formula	symmetry	functional	result
Ag$_{2}$SrGeO$_{4}$	I222	DFT-r2SCAN	energy offset between the first and second valence bands 1.68 eV
Ce$_{6}$SbS$_{12}$	R$\bar{3}$	r²SCAN+rVV10	abs(m$_{spin}$) on Ce (SOC) 0.70 μ_B
Sr$_{6}$Te$_{5}$Se	C2/m	r²SCAN+rVV10	elastic stiffness C44 32.4 GPa; elastic stiffness C55 32.5 GPa; elastic stiffness C66 24.7 GPa; elastic stiffness C15 -10.8 GPa; elastic stiffness C25 10.8 GPa; elastic stiffness C35 0.0 GPa
AgCr$_{2}$Te$_{4}$ (silver chromium telluride)	Fd$\bar{3}$m	r²SCAN+rVV10	R(450 nm) 35 %; R(550 nm) 33 %; R(633 nm) 32 %; R(650 nm) 32 %
Ag$_{9}$BS$_{6}$	P1	DFT-r2SCAN	B–S nearest-neighbor distance 1.93 Å; Ag–S nearest-neighbor distance 2.46 Å
GaGe2Si	I-42d	DFT-r2SCAN	mean imaginary part of the interband dielectric function from 800 to 2500 nm 15
Zr$_{6}$C$_{4}$Sb	Cmcm	DFT-r2SCAN	real permittivity ε′ at 633 nm 7.0; imaginary part of the dielectric function at 633 nm 15
NaInSi2O6	C2/c	DFT-r2SCAN	energy offset between the first and second valence bands 0.08 eV